DFT results

harmonic transition-state theory on optB88-vdW//rev-vdW-DF2 gives the reaction Al(C2H5)2(EtCp)* → Al(C2H5)(EtCp)* + C2H5* on Al/Ru-terminated RuAl(110) (remark: the same calculation in rev-vdW-DF2 missed its lab check on barriers; an adsorbate's ring lies on the surface, and has nearly left its metal) a 200 °C forward rate constant, log10(k/s⁻¹) of 12.2, a 300 °C forward rate constant, log10(k/s⁻¹) of 12.5, a 400 °C forward rate constant, log10(k/s⁻¹) of 12.7 and a log10 of the reverse rate constant in s⁻¹ at 300 °C, per site at unit coverages of 10.7.

HSEsol predicts that Ag on Zn's site next to a vacancy of Zn in zinc-blende ZnS in F-43m (in its lowest form at each charge) (remark: the pair may not be bound; not checked against measurements) has an ε(3-/2-) − E_v of 1.85 eV, a rate of change with pressure of E_T − E_V for the (-2/-3) level of 8 meV/GPa and a pressure coefficient of the (-2/-3) transition level relative to the conduction band, as depth below the CBM of 50 meV/GPa.

PBEsol predicts that wurtzite AlN with Zr on 6.25% of the cation sites and compensating vacancies on 2.08% of the cation sites ((0001) film at -3% biaxial strain, one quasi-random Al44Zr3N48 cell, lowest unconstrained path found for polarization reversal in 48 formula units) (remark: not checked against measurements) has a polarization reversal barrier of 71.6 meV per formula unit.

r2SCAN predicts that (0001) cleavage through a layer of substitutional In on Ru sites in Ru in P63/mmc (3.95 In atoms/nm² (1 per 4 primitive in-plane cells), charge-neutral supercell, cleavage plane between atomic layers 2.13 Å apart, In in the crystal prior to cleavage) (remark: r2SCAN probably overstates the clean faces' magnetism) has an In Bader charge of 0.66 e, a nearest In–Ru separation of 2.704 Å and an expansion perpendicular to the sheet of 0.11 Å.

r²SCAN+rVV10 gives the clean GaN(10-10) surface with an adsorbed Nb_6 cluster (lowest-energy 3D or upright configuration) a minimum Nb-Nb interatomic distance in the cluster of 2.29 Å, a shortest interatomic distance to N in the surface of 1.97 Å, a net atomic charge summed over the cluster, Bader method of 2.47 e, a net spin magnetization of the cluster by Hirshfeld partitioning of 1.4 μB and an energy to detach the cluster from the support with its shape held frozen (positive if bound) of 13.37 eV.

transition-state theory on r²SCAN+rVV10 with rev-vdW-DF2's prefactor predicts that an individual In adatom on a bare (100)-oriented cubic TaN substrate with structural distortion (remark: this method missed its lab check on barriers; the slab's magnetism may be an artefact; a soft, vacancy-free slab, unlike the real crystal) has a single-path hopping rate in the second most favourable direction at 25 °C of 7100 s⁻¹, a single-path hopping rate in the second most favourable direction at 100 °C of 330000 s⁻¹, a single-path hopping rate in the second most favourable direction at 250 °C of 2.6e+07 s⁻¹ and a single-path hopping rate in the second most favourable direction at 400 °C of 2.9e+08 s⁻¹.

DD-PBE0 on HSE06 geometries gives the complex formed by a vanadium dopant on a Si site and a Cl dopant on a C site in 4H-SiC (4H polytype, charge +3, spin 1/2, on the quasi-cubic site of C and the quasi-cubic site of Si, about Cs symmetry, nucleus: Si with 4 C at 1.87 to 1.90 Å, 3.21 Å from the atom with the most spin, mean of 2 alike) a net spin within the atom's Voronoi cell of 0.003 electrons.

r2SCAN gives an In dopant on an Ir site in Ir1 Si1 in Pnma (remark: not checked against measurements) a defect formation energy of dissolved In, chemical potentials fixed by bulk In and bulk Ir of 1.81 eV.